[r2SCAN meta-GGA] Ni3Si (space group Pm-3m), interstitial F, most stable site, F next to 1 Si and 3 Ni: shortest F-Si interatomic distance = 1.70 angstrom, shortest F-Ni interatomic distance = 1.93 angstrom, d(F–nearest ideal Si site) = 1.33 angstrom